Computed values

V4PtAu5N2 (space group #187) by DFT-r2SCAN => formation enthalpy -0.58 eV/atom
CaGa2P2 (space group #194) by DFT-HSE06 => formation enthalpy -0.77 eV/atom
TlScS2 (space group #166) by r2SCAN+rVV10 => formation enthalpy -1.60 eV/atom
wurtzite BeS by DFT-r2SCAN => formation enthalpy -1.21 eV/atom [experiment: BeS (F-43m): formation enthalpy = -234 kJ/mol (298 K)]